crystal  space group  case  method  oxygen-17 hyperfine interaction tensor eigenvalue closest to zero [MHz]  intermediate-magnitude principal value of the ¹⁷O hyperfine tensor [MHz]  principal component of A(¹⁷O) with the largest absolute value [MHz]  core-polarization contribution to the ¹⁷O isotropic hyperfine coupling constant [MHz]
monoclinic HfO$_2$  #14  niobium–scandium complex ($\mathrm{Nb_{Hf}}$–$\mathrm{Sc_{Hf}}$), charge +1, spin 1/2, about C1 symmetry, nucleus: O with 3 Hf at 2.05 to 2.20 Å, 2.61 Å from the atom with the most spin  HSE  -2.25  -2.79  -44.3  11.7
theta-Al$_2$O$_3$  -  nitrogen–vacancy complex ($\mathrm{N_{O}}$–$\mathrm{V_{Al}}$), charge -3, spin 1/2, on the Al site with 4 O at a mean 1.77 Å and the O site with 3 Al at a mean 1.83 Å, about Cs symmetry, nucleus: O with 4 Al at 1.80 to 2.03 Å, 2.46 Å from the atom with the most spin, mean of 2 alike  HSE  -11.8  -11.9  -27.5  3.58